DFT results

Crystal; System; Theory; Remark; Result
O-deficient site (V_O) with 2 H added, close to the a-Al2O3/a-SiO2 interface; 0.5 Å into the amorphous SiO2 from interface 1; HSE06; "one site in one model; the passivant doesn't stay bonded at the defect; a nearby site is lower; a lower state of another sort isn't counted; not checked against measurements"; binding energy (positive if bound) relative to 2 free H atoms (charge +1 before and after) 4.41 eV
O-deficient site (V_O) with 2 H added, close to the a-HfO2/a-SiO2 interface; 1.5 Å into the amorphous SiO2 from interface 1; HISS; "one site in one model; not checked against measurements"; "binding energy (positive if bound) relative to 2 free H atoms (charge +2 before and after) 5.24 eV; binding energy (positive if bound) relative to 2 free H atoms (charge +1 before and after) 4.82 eV; binding energy (positive if bound) relative to 2 free H atoms (Fermi level at mid-gap of amorphous HfO2) 5.24 eV"